DFT results

formula  space group  system  functional  distance from the Au atom to its nearest neighbour, Al (charge +1) [Å]  distance from the Au atom to its nearest neighbour, Al (charge -1) [Å]
ordered AlSb0.5As0.5  P-4m2, #115  Au_{i} defect, chemically ordered alloy  HSE06 hybrid DFT  2.59  2.51